Calculated properties

## clean (0001) surface of ruthenium in comparison with amorphous SiO$_{2}$ bearing 4.1 OH per square nanometer, initial uptake of RuO4 after the inhibitor acetic acid (100 Pa; a full layer wherever it stays), precursor at 10 Pa
transition-state theory on rev-vdW-DF2//r2SCAN+rVV10 (no better than guessing on published processes) results
remark: this method missed its lab check on sticking probabilities; first steps on ideal surfaces, not a film's selectivity; one patch of a glass that a learned potential made; the slab has a lower form; this approach missed its lab check on selectivity; uptake on Ru(0001) is rough
log10 of the uptake rate on Ru(0001) over that on SiO2 (150 °C): 6.4